First-principles data

the aqueous cleavage of the Si-N bond of SiF3-N(SiH3)2 (a cluster model of silicon nitride) by water, 6 further explicit waters, in pure water, associative path by ωB97M-V/SMD//B3LYP-D4 (remark: this method missed its lab check; the vibrations don't confirm a saddle) → electronic energy of the first transition state relative to the separated reactants (Si-O forms) -22.8 kJ/mol
the aqueous oxidation of the Si-Si bond of Si(SiH3)3-SiH3 (a cluster model of silicon) by H2O2 with NH3, 3 further explicit waters, etchant at 1 mol/L, its parts already together, multistep oxidation by ωB97M-V/SMD//B3LYP-D4 (remark: this method missed its lab check; the vibrations don't confirm a saddle) → electronic energy of the first transition state relative to the separated reactants (Si-O forms) -7.3 kJ/mol